Computed values

At the ωB97M-V//ωB97X-D3(BJ) level, gaseous VCl3(OSiMe3) (name: trichloro(trimethylsiloxo)vanadium) shows a V 3d share of the extra electron's orbital in the relaxed anion of 72 %, a Cl 3p share of the extra electron's orbital in the relaxed anion of 17 %, a O 2p share of the extra electron's orbital in the relaxed anion of 6 %, a share of the extra electron's orbital in the relaxed anion that lies outside the free atoms' occupied shells of 4 % and a root-mean-square radius of the extra electron's orbital in the relaxed anion of 1.4 Å.